We ran PBEsol on HgMg3Te3Se [Pm] and found that its bulk modulus K is 39 GPa.
When Pt5Ge [C2/m] is calculated with r2SCAN, the bulk modulus K is 220 GPa.